With hybrid DFT (HSE06), we obtain for rhombohedral RaPbCl6 (space group R-3) a density ρ of 4.614 g/cm³, an average nearest-neighbor distance ⟨d_NN⟩ of 2.638 angstrom, a cell length a of 9.672 angstrom, a cell parameter along the c axis of 8.609 angstrom and a mean distance between the lead site and the 6 closest atoms of 2.529 angstrom.
With DFT (r2SCAN), we obtain for orthorhombic SrCo2O3 (space group Cmmm) a density ρ of 5.377 g/cm³, an average nearest-neighbor distance ⟨d_NN⟩ of 1.985 angstrom, a cell length a of 3.852 angstrom, a lattice parameter b of 11.39 angstrom, a cell parameter along the c axis of 3.568 angstrom and a mean distance between the cobalt site and the 4 closest atoms of 1.895 angstrom.
With DFT (r2SCAN), we obtain for tetragonal ScCu2Zn (space group P4/mmm) a density ρ of 6.719 g/cm³, an average nearest-neighbor distance ⟨d_NN⟩ of 2.621 angstrom, a cell length a of 3.097 angstrom, a cell parameter along the c axis of 6.119 angstrom and a mean distance between the scandium site and the 12 closest atoms of 2.884 angstrom.
With hybrid DFT (HSE06), we obtain for orthorhombic MgInCl5 (space group Immm) a density ρ of 2.735 g/cm³, an average nearest-neighbor distance ⟨d_NN⟩ of 2.368 angstrom, a cell length a of 4.554 angstrom, a lattice parameter b of 8.218 angstrom, a cell parameter along the c axis of 10.27 angstrom and an average first-shell bond length around the Cl site of 2.581 angstrom.
Calculations on cubic Cu3IrCd8 (space group Pm-3m) with DFT (r2SCAN) yield a density ρ of 8.714 g/cm³, an average nearest-neighbor distance ⟨d_NN⟩ of 2.704 angstrom, a cell length a of 6.252 angstrom and a mean distance between the cadmium site and the 4 closest atoms of 2.707 angstrom.
With DFT-PBEsol, we obtain for cubic Cs2LiRuC6N6 (space group Fm-3m) a density ρ of 2.900 g/cm³, an average nearest-neighbor distance ⟨d_NN⟩ of 1.618 angstrom, a cell length a of 10.67 angstrom and a mean distance between the ruthenium site and the 6 closest atoms of 2.006 angstrom.
With DFT-PBEsol, we obtain for monoclinic RbIBr (space group Cm) a density ρ of 3.628 g/cm³, an average nearest-neighbor distance ⟨d_NN⟩ of 3.073 angstrom, a cell length a of 19.82 angstrom, a lattice parameter b of 6.608 angstrom, a cell parameter along the c axis of 9.164 angstrom and a lattice angle β of the conventional cell of 116.9 °.
Calculations on tetragonal NaPrRuH6 (space group P42/mmc) with DFT-PBEsol yield a density ρ of 4.989 g/cm³, an average nearest-neighbor distance ⟨d_NN⟩ of 1.884 angstrom, a cell length a of 4.985 angstrom and a cell parameter along the c axis of 7.258 angstrom.
Calculations on hexagonal strontium oxide (space group P63/mmc) with DFT (r2SCAN) yield a density ρ of 5.056 g/cm³, an average nearest-neighbor distance ⟨d_NN⟩ of 2.575 angstrom, a cell length a of 3.555 angstrom, a cell parameter along the c axis of 6.219 angstrom and a mean distance between the strontium site and the 6 closest atoms of 2.575 angstrom. In the lab, SrO (rock salt, Fm-3m) shows a density of 5.009 g/cm³ (polycrystal).
With DFT (r2SCAN), we obtain for orthorhombic BeSiSb2 (space group Aem2) a density ρ of 4.711 g/cm³, an average nearest-neighbor distance ⟨d_NN⟩ of 2.479 angstrom, a cell length a of 8.254 angstrom, a lattice parameter b of 8.253 angstrom and a cell parameter along the c axis of 11.62 angstrom.
With DFT-PBEsol, we obtain for La3LuPt4Sn2 (space group Amm2) a density ρ of 11.61 g/cm³, an average nearest-neighbor distance ⟨d_NN⟩ of 2.871 angstrom, a cell length a of 3.773 angstrom, a lattice parameter b of 11.09 angstrom, a cell parameter along the c axis of 11.01 angstrom and an average first-shell bond length around the Pt site of 2.982 angstrom.
With DFT (r2SCAN), we obtain for orthorhombic copper germanium telluride (space group Fdd2) a density ρ of 6.009 g/cm³, an average nearest-neighbor distance ⟨d_NN⟩ of 2.566 angstrom, a cell length a of 8.476 angstrom, a lattice parameter b of 25.39 angstrom, a cell parameter along the c axis of 11.97 angstrom and a shortest Cu–X distance (X any atom) of 2.547 angstrom. In the lab, Cu2GeTe3 (ZnS type) shows a density of 6.14 g/cm³ (directly measured, not X-ray).
With DFT (r2SCAN), we obtain for orthorhombic CrNi3As2 (space group Ibam) a density ρ of 8.033 g/cm³, an average nearest-neighbor distance ⟨d_NN⟩ of 2.367 angstrom, a cell length a of 5.168 angstrom, a lattice parameter b of 11.69 angstrom, a cell parameter along the c axis of 5.173 angstrom and an average first-shell bond length around the Ni site of 2.507 angstrom.
Calculations on rhombohedral PtNi3S6 (space group R3) with DFT (r2SCAN) yield a density ρ of 6.040 g/cm³, an average nearest-neighbor distance ⟨d_NN⟩ of 2.298 angstrom, a cell length a of 5.869 angstrom, a cell parameter along the c axis of 15.58 angstrom and a mean distance between the sulfur site and the 4 closest atoms of 2.330 angstrom.
With hybrid DFT (HSE06), we obtain for orthorhombic Cs2PdF3Cl (space group Amm2) a density ρ of 4.050 g/cm³, an average nearest-neighbor distance ⟨d_NN⟩ of 2.335 angstrom, a cell length a of 4.139 angstrom, a lattice parameter b of 10.39 angstrom, a cell parameter along the c axis of 8.857 angstrom and an average first-shell bond length around the Cl site of 2.275 angstrom.
Calculations on monoclinic CaPdGe (space group P21/c) with DFT-PBEsol yield a density ρ of 6.064 g/cm³, an average nearest-neighbor distance ⟨d_NN⟩ of 2.614 angstrom, a cell length a of 5.949 angstrom, a lattice parameter b of 5.710 angstrom, a cell parameter along the c axis of 7.855 angstrom and a lattice angle β of the conventional cell of 115.9 °.